Calculated properties

At the rev-vdW-DF2 level, the elementary step CHC(O)CHCO* + O* → CC(O)CHCO* + OH* on Rh(100) shows a C-H distance in the transition state (breaking bond) of 1.36 Å, a H-O distance in the transition state (forming bond) of 1.30 Å, a magnitude of the transition state's imaginary frequency (rigid slab) of 1573 cm-1, a net Bader charge on the adsorbate in the transition state of -1.59 e and a zero-point correction to the forward barrier of -0.11 eV.
According to rev-vdW-DF2, H elimination from adsorbed Ru(dmbd)(CO)₃, Ru(dmbd)(CO)₃* → Ru(CH₃C(CH₂)C(CH₂)CH₂)(CO)₃* + H*, on Ru(101̄5) at a CO precoverage of 5.9 nm⁻² (1.69 nm² cell, dmbd: 2,3-dimethylbutadiene) has a C-H distance in the transition state (breaking bond) of 1.49 Å, a magnitude of the transition state's imaginary frequency (rigid slab) of 884 cm-1, a net Bader charge on the adsorbate in the transition state of -0.91 e and a zero-point correction to the forward barrier of -0.14 eV.